Calculated properties

| Compound | Space group | Functional | ⟨d⟩ from the Ir site to its 14 NNs [Å] |
|---|---|---|---|
| W7Ir | C2/m | r2SCAN meta-GGA | 2.914 |